Compound & Symmetry & Theory & Unscreened Drude ħω_p [eV] & Smallest eigenvalue of the unscreened plasma frequency tensor [eV] & Energy of the lowest plasmon mode [eV] & −ε1/ε2 at 633 nm & Total solar absorptance of an opaque surface [%] & Daylight transmittance of a 10 nm film [%] \\
\hline
Au₃GeBi & No. 74 & DFT (r2SCAN) & 5.46 & 3.41 & 10.51 & 0.37 & 33 & 20 \\
MnMo₄V₅ & No. 123 & DFT (r2SCAN) & 5.66 & 4.21 & 11.32 & 0.01 & 35 & 15 \\